Calculated properties

compound  space group  system  method  result  experiment
Cd1 I1 Te1  C2/m  -  HSE06+D3  total magnetic moment per atom 0.00 μ_B/atom  -
Cd1 Rb2 Sn1 Te4  I-42m  neutral missing tin atom  r2SCAN+rVV10  ΔM_tot per vacancy 0.00 Bohr magnetons  -
Ag3 Ge5 P6  I-43m  -  DD-r2SCANH with spin-orbit coupling  computed energy band gap 0.90 eV  band gap 0.76 eV (single crystal, p-type)
As1 Hg1 Na1 O4  Cmcm  -  DFT-r2SCAN  computed energy band gap 1.91 eV  -
Al2 Ge1 Ru3(100) surface  Cmmm  -  DFT-r2SCAN  work function Φ 4.71 eV  -
Hf3 Te2  I4/mmm  NM calculation  r2SCAN+rVV10  ρ_calc 10.60 g/cm^3; cohesive energy 5.72 eV/atom; density of states at the Fermi energy 0.378 per eV per atom  -
BaPtZn  P63/mmc  (10-13) surface  DFT-r2SCAN  E_surf 0.67 J m-2  -
Cu1 Se7 Si1 Y3  P6_3  -  DFT-HSE06  cell volume per atom 23.0 A^3/atom  -